CsRbSnBr3I3 (space group C2) was studied in DFT-PBEsol, where its mean distance from Cs to its 12 nearest neighbours equals 3.953 Å and its mean distance from Rb to its 12 nearest neighbours equals 3.953 Å.